First-principles data

[r2SCAN+rVV10] (110) In2GeI8 surface in C2/m: adsorption energy of CO by the try's functional = -0.121 eV, length of the adsorbed CO's bond = 1.127 Å
[r2SCAN+rVV10] (111) vacancy-ordered double perovskite Rb2PdBr6 surface in Fm-3m: adsorption energy of CO by the try's functional = -0.196 eV, length of the adsorbed CO's bond = 1.125 Å
[r2SCAN+rVV10] (110) Cs2AgSbCl6 double perovskite surface in Fm-3m: adsorption energy of CO by the try's functional = -0.527 eV, length of the adsorbed CO's bond = 1.132 Å
[r2SCAN+rVV10] (010) In3PS3 surface in Pmn2_1, slab: large: adsorption energy of CO by the try's functional = -0.42 eV
[r2SCAN] PbMgF6 in R-3, (01-15) surface: adsorption energy of CO by the try's functional = -0.572 eV, length of the adsorbed CO's bond = 1.118 Å
[r2SCAN+rVV10] Ag2MoBr6 in R-3, (0001) surface: adsorption energy of CO by the try's functional = -0.207 eV, length of the adsorbed CO's bond = 1.138 Å